gaseous PbF4⁻, doublet, anion of: lead tetrafluoride / ωB97X-D3(BJ) / Pb-F distance (center to ligand) 2.116 Å / smallest F-Pb-F angle 109 degrees / largest F-Pb-F angle 110 degrees